SrCaVF6(10-10) slab (P-31c), terminated by VF2 (out of CaVF2) over 2 F, Ca (out of CaVF2) and 2 F, from the bulk band edges
functional: r2SCAN+U
electron affinity: 0.93 eV

Ba2PdO3(110) slab (Immm), terminated by O over Ba2PdO2, from the bulk band edges
functional: DFT-HSE06
electron affinity: 3.71 eV

trirutile cobalt(II) antimonate(001) slab, terminated by SbO2 over SbO2, from the bulk band edges
functional: r2SCAN+U
electron affinity: 4.77 eV

La3SbO7(100) slab (Cmcm), terminated by La over 3 O, from the bulk band edges
functional: DFT-HSE06
electron affinity: -1.01 eV

Sr2CaBN3(101) slab (P4/mmm), terminated by half a layer of Ca over Sr, from the bulk band edges
functional: DFT-r2SCAN
electron affinity: 1.05 eV

MgCr3O9 (Cc), (11-2) surface, ending in O over O, half a plane of O and CrO, from the bulk band edges
functional: r2SCAN+U
electron affinity: 6.45 eV

AuSeO3(010) slab (P-1), terminated by Se over O, from the bulk band edges
functional: r2SCAN+rVV10
electron affinity: 4.78 eV

Wadsley–Roth Nb9VO25(100) slab, terminated by half a layer of O over NbO2, from the bulk band edges
functional: DFT-HSE06
electron affinity: 4.78 eV

MgAlON(110) slab (Pca2_1), terminated by AlN over MgO, from the bulk band edges
functional: DFT-HSE06
electron affinity: 1.77 eV

Co4B6O13(110) slab (I-43m), terminated by half a layer of B over 2 O, from the bulk band edges
functional: DFT-HSE06
electron affinity: 3.06 eV

LuYO2(O2) (Cm), (010) surface, ending in LuYO2(O2) over LuYO2(O2), from the bulk band edges
functional: DFT-r2SCAN
electron affinity: 0.42 eV

CrWF6(10-14) slab (R-3), terminated by F over F and CrWF2, from the bulk band edges
functional: r2SCAN+U
electron affinity: 4.23 eV

Cu3Ta7O19(10-10) slab (P6_3/m), terminated by half a layer of O over 3 O, from the bulk band edges
functional: DFT-HSE06
electron affinity: 3.95 eV

Sn4Se3S (Pm), (10-1) surface, ending in Sn over Se and S, from the bulk band edges
functional: r2SCAN+rVV10
electron affinity: 4.13 eV

Gd3GaO6(010) slab (Cmc2_1), terminated by 2 O over O, from the bulk band edges
functional: DFT-HSE06
electron affinity: 2.36 eV

BaSrMgSbP(010) slab (Cmc2_1), terminated by Ba over P, from the bulk band edges
functional: DFT-HSE06
electron affinity: 1.09 eV